With r²SCAN+rVV10, we obtain for a parallel bilayer of GaSe-type AlTe in AbbA BccB stacking (sites lettered from the bottom, anions in capitals) (remark: not checked against measurements) a vacuum-aligned VBM (upper-side vacuum as zero, at 0.12 of the Γ-to-K path) of -5.253 eV, a VBM weight on layer 1 from the bottom of 49 %, a VBM weight on layer 2 from the bottom of 51 %, an E_CBM at M w.r.t. the vacuum above the top surface of -3.601 eV, a layer-resolved CBM weight (layer 1, numbered bottom to top) of 52 % and a layer-resolved CBM weight (layer 2, numbered bottom to top) of 48 %. Calculations on a bilayer of GaSe-type Ga2SSe (Se-Ga-Ga-S from the bottom) on SnS2 in AbC AccA stacking (sites lettered from the bottom, anions in capitals, strained to a common lattice) with rev-vdW-DF2 with spin-orbit coupling (remark: not checked against measurements) yield a vacuum-aligned VBM (upper-side vacuum as zero, at 0.25 of the Γ-to-K path) of -6.225 eV, a VBM weight on layer 1 from the bottom of 9 %, a VBM weight on layer 2 from the bottom of 91 %, an E_CBM at M w.r.t. the vacuum above the top surface of -5.579 eV, a layer-resolved CBM weight (layer 1, numbered bottom to top) of 96 % and a layer-resolved CBM weight (layer 2, numbered bottom to top) of 4 %.